Within HISS, Cr3Hf2Ta3C8 (P2/m) (+4.5% uniaxial strain along [001], other dimensions held) is found to have a net magnetization of 0.51 μ_B/atom. MnCrVGe (F-43m) (-3.6% axial strain along [110] at fixed cross-section) was studied in WC (remark: doubtful: differences from other cells or methods may come from unequal k-meshes, smearings or other settings), where its net magnetization equals 0.42 μ_B/atom. Within vdW-DF2, PdCo6Rh (P-6m2) is found to have a net magnetization of 1.40 μ_B/atom. Within MGGAC, PtFe2 (C2/m) (at a pressure of 9 GPa) is found to have a net magnetization of 2.04 μ_B/atom. AlPt4CoRu2 (P4/mmm) (at the lattice parameters of Ru2CoPt4Cu) was studied in PBEsol, where its net magnetization equals 0.31 μ_B/atom. SmLa2O4Cl (P4/mmm) was studied in HSE06, where its net magnetization equals 0.62 μ_B/atom. V2W2Se3Te5 (P3m1) was studied in optB88-vdW, where its net magnetization equals 0.14 μ_B/atom. Within SOGGA11, AlCo5 (P-62m) (at a pressure of 8 GPa) is found to have a net magnetization of 1.11 μ_B/atom. Within BLYP+SOC, InPtU (P-62m) is found to have a net magnetization of 0.62 μ_B/atom. Measurements on it find a saturation moment per atom of 0.0833 μB (Fe2P type, polycrystal, 4.2 K, spontaneous moment). Fe3Ir4V (I4/mmm) was studied in v2-sregTM (remark: not the ground state), where its net magnetization equals 0.97 μ_B/atom. Rh4CoEuP2 (Immm) was studied in PBEsol, where its net magnetization equals 0.81 μ_B/atom. TaMo2VSe8 (P3m1) (+1.5% axial strain along [11-20] at fixed cross-section) was studied in rev-vdW-DF2, where its net magnetization equals 0.07 μ_B/atom.